Computed values

At the PBEsol level, palladium interfacial diffusion at the coincidence-lattice interface of Cu(111) against Ru(0001) (13:12 coincidence cell, rotation angle 16.1°, Ru strained by -2.7% and -2.7%) (remark: the same calculation in r2SCAN missed its lab check; an idealized interface) shows an activation enthalpy of diffusion in the [-101] direction, including any defect formation enthalpy of 1.76 eV, an activation enthalpy of diffusion in the [1-21] direction, including any defect formation enthalpy of 1.76 eV, an activation energy in the easiest direction minus the bulk value of -0.44 eV and a Qgb,min − Q_bulk + E_seg of -0.42 eV.

At the r2SCAN + transition-state theory level, Cl_i in amorphous InGaZnO4 with a low mass density of 4.75 g/cm³ (site-averaged) (remark: a learned potential made the glass; not checked against measurements; a lower hop is often missed; one hop doesn't show how mobile it is) shows a log10 of the lowest-barrier Cl jump rate, s⁻¹, charge state -1, T = 100 °C of 1.9, a log10 of the lowest-barrier Cl jump rate, s⁻¹, charge state -1, T = 250 °C of 4.8 and a log10 of the lowest-barrier Cl jump rate, s⁻¹, charge state -1, T = 400 °C of 6.5.

According to HSE06, a substitutional W impurity at the Ba site in rhombohedral barium titanate (remark: this charge state isn't settled) has a minimum W–O interatomic distance in charge state +4 of 1.68 Å, a Δr(W) from the lattice site, q = +4 of 1.10 Å, a minimum W–O interatomic distance in charge state +3 of 1.70 Å, a Δr(W) from the lattice site, q = +3 of 1.00 Å, a minimum W–O interatomic distance in charge state +2 of 1.89 Å and a Δr(W) from the lattice site, q = +2 of 1.34 Å.

At the LAK on r2SCAN geometries level, an O atom (bonded to 3 Ga; 2.66 Å from the defect) at interstitial H (charge -1; as H on metal; nearest metals Ga at 1.5 Å, Ga at 3.0 Å, Ga at 3.0 Å, Ga at 3.2 Å and Ga at 3.3 Å) in a-InGaO (In:Ga = 1:5) (remark: such values missed their lab check; a learned potential made the glass; usually not the lowest form at this charge) shows a ¹⁷O NMR quadrupolar coupling parameter C_Q of 6.87 MHz.

At the optB88-vdW//rev-vdW-DF2 level, the surface reaction AlCl3F* → AlCl3* + F* over Al-terminated Al3Ta(110) with a preadsorbed F density of 8.6 per nm² (supercell area of 1.4 nm²) (remark: the same calculation in rev-vdW-DF2 missed its lab check on clean surfaces' barriers; the surface itself rearranges; only an estimate, as no saddle converged; it binds differently on the clean surface) shows a ΔΔE_TS (covered − clean, each vs. gas phase) of 1.78 eV.

At the optB86b-vdW on r2SCAN geometries level, vacancy-mediated Mn diffusion in HfC (hafnium carbide) (Fm-3m) (occupying the C lattice site, associated with a missing C atom) (remark: the same calculation in r2SCAN missed its lab check) shows a diffusion activation energy at constant vacancy concentration of 2.21 eV.

At the HSE06 ΔSCF on r2SCAN+rVV10 geometries level, an O atom (in O2Ru; bonded to Ru) of reacted RuO4 (split into ClO2Ru (with Cl from the slab, on Si) and 2 × O (on Si)) on Si(111):Cl with a single Cl on every topmost Si atom (surface coverage 0.87 nm⁻²) (remark: not checked against measurements; other products may be lower; less sure, as electrons probably drifted into a level that the hole pulls down) shows an O 1s binding energy shift relative to O bonded to Ru in gas-phase RuO4 of -2.22 eV.

According to rev-vdW-DF2//r2SCAN+rVV10, the reaction N(surface) + 3/2 F2(g) → 3 F(surface) + 1/2 N2(g) on initially clean NbN(100) with 5.2 nm⁻² of N replaced, each by 3 F (0.78 nm² supercell) (remark: not checked against measurements; a rebuilt layer, which a real surface needn't reach; the slab may be too thin) has an avg. reaction energy, zero to current coverage of -9.92 eV.

According to r2SCAN, an O atom (bonded to 2 Ga and 1 Zn; 2.94 Å from the defect) at interstitial H (charge -1; as H on metal; nearest metals Ga at 1.6 Å, Zn at 2.1 Å, Ga at 2.9 Å, Zn at 3.0 Å and Zn at 3.3 Å) in a-GaZnO (Ga:Zn = 1:1) (remark: such values missed their lab check; a learned potential made the glass; usually not the lowest form at this charge) has a ¹⁷O NMR quadrupolar coupling parameter C_Q of 5.72 MHz and an EFG tensor asymmetry of 0.57.

According to harmonic transition-state theory on optB88-vdW//rev-vdW-DF2, the reaction Rh(cyclo[CH2CH2CHCHCH2CHCHCH])(Cp)* → Rh(Cp)* + cyclo[CH2CH2CHCHCH2CHCHCH]* on Rh(211) (remark: the same calculation in rev-vdW-DF2 missed its lab check on barriers; an adsorbate's ring lies on the surface, and has nearly left its metal) has a base-10 logarithm of the forward reaction rate constant in s⁻¹ at 200 °C of 11.3, a base-10 logarithm of the forward reaction rate constant in s⁻¹ at 300 °C of 11.7, a base-10 logarithm of the forward reaction rate constant in s⁻¹ at 400 °C of 11.9 and a log10 of the reverse rate constant in s⁻¹ at 300 °C, per site at unit coverages of 4.9.

According to HSE06 on r2SCAN geometries, substitutional Au on the Ga site at a perfect screw dislocation in GaAs (gallium arsenide) (F-43m) (Burgers vector 1/2⟨110⟩, line along ⟨110⟩, core structure: glide set, reconstructed with a double period, one defect per 16.0 Å of line) (remark: not checked against measurements) has a bulk defect level (0/-1) above Ev of 0.36 eV and a bulk defect level (-1/-2) above Ev of 0.70 eV.

At the binary-encounter-Bethe (BEB) theory on G0W0 levels//ωB97X-D3(BJ) level, gaseous AlCl(SMe) (name: chloro(methanethiolato)aluminium) (remark: this method missed its lab check) shows a maximum total ionisation cross section by electron impact of 14.0 Å².

At the HISS level, a substitutional Ba impurity at the Hf site next to a substitutional Ta impurity at the Hf site in monoclinic hafnium oxide (P2_1/c) (total spin moment of 1 μB in the +2 charge state and 0 μB in the +1 charge state) (remark: such values missed their lab check) shows a reorganisation energy λ for q = +2, starting at the q = +1 equilibrium geometry of 1.32 eV, a SHR in charge state +2, from the geometry of charge state +1 of 44, an effective phonon energy ħΩ in charge state +2, along the +2/+1 configuration coordinate of 26 meV, a reorganisation energy λ for q = +1, starting at the q = +2 equilibrium geometry of 1.60 eV, a SHR in charge state +1, from the geometry of charge state +2 of 49 and an effective phonon energy ħΩ in charge state +1, along the +2/+1 configuration coordinate of 29 meV.

According to LAK on r2SCAN geometries, an O atom (bonded to 1 In and 2 Ga at 1.80 to 2.20 Å) in non-crystalline In–Ga–Zn oxide with [In]:[Ga]:[Zn] = 2:1:1 (defect-free, melt-quenched sample 8) (remark: such values missed their lab check; a learned potential made the glass; the sign means little, as η is near 1) has a ¹⁷O NMR quadrupolar coupling parameter C_Q of 4.49 MHz.

At the r2SCAN level, P_Cu at the Al-terminated θ-CuAl2(001)/Ta-terminated WC-type TaN(0001) coincidence interface (1.08 nm² of interface per solute atom, surface cell ratio 3:15, relative rotation 15°, residual TaN strain 0.1% / -3.7%) (remark: not checked against measurements; an idealized interface, with no sites tried inside the TaN; the fracture surfaces are metastable; a lower, rearranged form isn't counted; may depend strongly on the coverage; the host has moments that may be an artifact; the conductor would break within itself first) shows an E_seg,FS (substitutional site in bulk CuAl2, solute on the CuAl2 fracture surface, negative if favourable) of -1.79 eV.

According to rev-vdW-DF2//r2SCAN+rVV10, the reaction N2(g) → N2* (addition to dangling bonds; one N atom bonds to each site) at two top atoms that face each other across a trough (bare Si and bare C) on 4H-SiC(11-20) with all other sites capped by H (1.07 nm² supercell) (remark: not checked against measurements; one of the step's bonds has already formed) has an adsorption energy of the reactant before it reacts (negative values mean binding) of -0.55 eV.

At the HSE06-D3(BJ) on r2SCAN+rVV10 geometries level, one C atom on free-standing pristine monolayer 1H-MoS2 (remark: r2SCAN+rVV10 missed the one such barrier measured; bonds of the sheet break open; only between two bound sites, not for getting free; a lower state that displaces an atom of the sheet isn't counted; partly strain, at r2SCAN+rVV10's lattice constant) shows an E_pen from the most stable site of 1.27 eV.

At the RPBE//rev-vdW-DF2 level, Ti(CH3)Cl3* → TiCl3* + CH3* on C54-TiSi2(111) (Si-terminated) with 5.9 I/nm² preadsorbed (supercell area of 1.36 nm²) (remark: an adsorbed state may be short-lived; the layer has a lower arrangement that the search missed; only an estimate, as no saddle converged; the reactant is unbound in this method, so this means little) shows an ETS − EIS, with the adsorbed reactant as initial state of 0.77 eV.

According to HISS, interstitial H near the HfO2/Si(001) interface (0.1 Å into the amorphous HfO2 from interface 2, the lower (001) face of Si against HfO2, bonded to 2 Si at charge +1, bonded to 1 Si at charge -1, Fermi level at the VBM of Si, against H2 molecules) (remark: one site in one model; not checked against measurements) has an E^f (q = +1) of 0.00 eV and an E^f (q = -1) of 1.31 eV.

At the r2SCAN on HSE06 geometries level, the Ga–vacancy pair in diamond-cubic germanium (at the measured lattice, charge -2, spin 1/2, about Cs symmetry, nucleus: Ge with 4 Ge at 2.45 to 2.51 Å, 4.47 Å from the atom with the most spin, mean of 2 alike) (remark: probably depends on the cell's size; sensitive to the k-mesh) shows a spin density integrated over the atom's Voronoi cell of 0.013 electrons.

According to HSE06, a substitutional La impurity at the Hf site next to the O vacancy in HfSiO4 (hafnium silicate) (I4_1/amd) (charge +2, spin 1/2, about C1 symmetry, nucleus: Si with 4 O at 1.60 to 1.65 Å, 1.65 Å from the atom with the most spin) (remark: the defect's images may have set the spin's place; the isotropic part lacks core polarization) has a ²⁹Si principal hyperfine coupling constant (smallest in magnitude) of 24.0 MHz, a ²⁹Si principal hyperfine coupling constant (intermediate in magnitude) of 26.2 MHz and a largest-magnitude principal value of the ²⁹Si hyperfine tensor of 27.1 MHz.

At the ωB97X-D3(BJ) level, the gas-phase oxidative addition Pt(CH3)2(CO) + N2H4 → Pt(CH3)2(NH2)2(CO) (remark: spin-contaminated) shows a ΔS‡ (298 K, 1 bar, singlet path, vs. separated reactants) of -172.0 J/(mol K) and a zero-point energy correction to the activation enthalpy from separated reactants (singlet pathway) of -3.2 kJ mol⁻¹.

According to transition-state theory on r2SCAN+rVV10, the etch step (*Ge)(*GeH)(*Si)Si(OH) + HF(g) + HF(g) → (*Ge)(*GeH)(*Si)SiF + HF(g) + H2O(g) (HF replacing OH, with a second HF as the proton's relay) on Si0.5Ge0.5(100) with Si–Ge dimers carrying OH on Si and H on Ge, on alternate sides of the row (starting geometry around one Si atom: bonds of 1.66 Å (Si-O), 2.37 Å (Si-Si), 2.39 and 2.46 Å (Si-Ge), in a cell of 1.22 nm²) (remark: this method missed its lab check on barriers; one random arrangement of the alloy) has a base-10 logarithm of the forward rate constant in s⁻¹ at 25 °C, with the adsorbed state as the initial state of 0.2, a base-10 logarithm of the forward rate constant in s⁻¹ at 250 °C, with the adsorbed state as the initial state of 5.0 and a base-10 logarithm of the forward rate constant in s⁻¹ at 600 °C, with the adsorbed state as the initial state of 7.6.

At the rev-vdW-DF2 in Quantum ESPRESSO on VASP's geometries level, a parallel bilayer of CdI2-type ZnBr2 on SnS2 midway between AbC AbC and AbC BcA stacking (stacking listed bottom to top, anions in uppercase, layers strained to a common in-plane lattice constant) (remark: not checked against measurements; sensitive to the choice of valence shells) shows a relative stacking energy (AbC AbC taken as zero) of 15.63 meV per unit cell.

According to r2SCAN ΔSCF on r2SCAN+rVV10 geometries, a surface Ti atom (bonded to 3 N, and to F of the adsorbate; 0.7 Å above the adsorbate-free surface's top heavy atom) beside adsorbed atomic F on NH-terminated TiN(111) (1 ML of NH on the sites of the next N layer) (surface coverage 1.08 nm⁻²) (remark: its lab check passed, but had no case like this; an idealized termination; a bond of the surface opens) has a Ti 2p3/2 relative binding energy (substrate line set to zero) of 1.14 eV, an initial-state contribution to the substrate-referenced titanium 2p3/2 binding-energy shift of 0.77 eV and a final-state relaxation term in BE(Ti 2p3/2) − BE(substrate Ti 2p3/2) of 0.37 eV.

According to PBEsol ΔSCF on r2SCAN+rVV10 geometries, a C atom (bonded to O and 2 Co, and to N of the surface) of intact adsorbed dicobalt hexacarbonyl tert-butylacetylene on bare β-Si3N4(0001) (coverage 0.67 per nm²) (remark: not checked against measurements; the surface is metastable, as it has a lower form; partly dissociated, with a bond stretched by over 18%; at best metastable, as a reacted form is lower; a bond of the surface opens; less sure, as electrons probably drifted into a level that the hole pulls down) has a core-level C 1s binding-energy shift (relative to C bonded to O and Co in gaseous CCTBA, a mean over 6 such atoms) of -1.16 eV.

At the PBEsol on HSE06 geometries level, W on Al's site in wurtzite AlN (P63mc) (charge +1, spin 1, about C3v symmetry, nucleus: W with 5 N at 1.97 to 2.72 Å, part of the defect and with the most spin) (remark: transition-metal guests' couplings missed their lab check; much of the isotropic part may be the PAW potential's error; the PAW potential made test molecules' isotropic parts too large; the orbital term is left out, and may be large; the isotropic part lacks core polarization) shows an isotropic component of the ¹⁸³W hyperfine interaction of -83.4 MHz.

According to r2SCAN, an In atom (with a share of the trapped electrons; neighbours O at 2.14, 2.20, 2.22, 2.30 and 2.53 Å; nearest metal In at 2.93 Å; 2.17 Å from the defect) at an O vacancy holding one H (charge -1; as H on metal; the missing O was bonded to 2 In and 2 Zn; nearest metals In at 1.9 Å, Zn at 2.1 Å, Zn at 2.1 Å, In at 2.2 Å and Zn at 3.5 Å) in a-InZnO (In:Zn = 1:2) (remark: a learned potential made the glass; it may ionize in a larger cell; metals trap two of the electrons, and in HSE06 such forms are almost never as stable as charge +1) has an additional s electron count in the atom's sphere compared with its defect-free value of 0.11.

According to r2SCAN, Nb-doped MgZnO2 (Pmc2₁), 12.5% Nb_Mg, 2.6×10²¹ cm⁻³ (periodically doped ordered alloy, neutral impurities, r2SCAN cell parameters from before doping, excluding SOC) (remark: not checked against measurements) has a net magnetic moment per dopant of 2.05 Bohr magnetons, an on-site magnetic moment of niobium of 1.48 Bohr magnetons and a magnetic moment μNN on the neighbors of Nb of 0.11 Bohr magnetons.

According to HSE06, a substitutional Ag impurity at the Zr site in monoclinic zirconia (P2_1/c) (total spin moment of 0 μB in the +1 charge state and 1 μB in the 0 charge state) (remark: the same atoms are lower as another defect; the spin is unsure; one charge is never the lowest (negative U)) has a configuration-coordinate difference ΔQ between the q = +1 and q = 0 equilibrium geometries of 3.82 amu^½ Å and a maximum displacement of any atom between the q = +1 and q = 0 geometries of 0.65 Å.

At the LC-ωPBE-D3(BJ)/SMD//B3LYP-D4 level, aqueous Si–N cleavage in a silicon nitride cluster model (ring Si(NH2)2NH(SiH2NH)3, site Si(NH2)2-NH, etchant H3PO4) (explicit solvation by 3 further H2O, 1 mol dm⁻³ etchant, by an associative mechanism) (remark: this method missed its lab check) shows a Gibbs energy change ΔG for forming the prereaction complex from the separated reactants at 25 °C of -21.0 kJ mol⁻¹, a free energy of the Si–O bond-forming transition state TS1 relative to the isolated reactants at 25 °C of 11.7 kJ mol⁻¹, a relative Gibbs energy of intermediate 1 (adduct, 25 °C, separated reactants = 0) of -41.4 kJ mol⁻¹, a relative free energy of the second transition structure (H transfer) at 25 °C, with the sum of the isolated reactants set to zero of -43.9 kJ mol⁻¹, a free energy of intermediate 2 (an adduct) with respect to the isolated reactants at 25 °C of -50.4 kJ mol⁻¹ and a free energy at 25 °C of the third activated complex (cleavage of the Si-N bond) with the separated reactants taken as zero of -25.3 kJ mol⁻¹.

At the r2SCAN+rVV10 level, the reaction 1/2 I2(g) → I(surface) on I-covered ZrN(100) at a coverage of 4.8 I atoms/nm², starting from the clean surface (0.84 nm² supercell) (remark: not checked against measurements) shows an avg. reaction energy, zero to current coverage of -2.51 eV and an avg. reaction energy, initial coverage 2.4 nm⁻², final coverage as stated of -2.31 eV.